DFT results

[HISS + transition-state theory with a kT/h prefactor] N vacancy near the interface of Al0.25Ga0.75N strained in-plane to the GaN(0001) lattice, 0.9 Å into the GaN from interface 2, the N face, (000-1), of GaN against Al0.25Ga0.75N, total charge +1, reaction: the N vacancy + H2 → 2 H on its cations (remark: one path at one site in one model; the H2 is bound to the site; not checked against measurements): log10 of the zero-point-corrected reverse rate per second (at 125 °C) = -12.7, log10 of the zero-point-corrected reverse rate per second (at 400 °C) = -2.0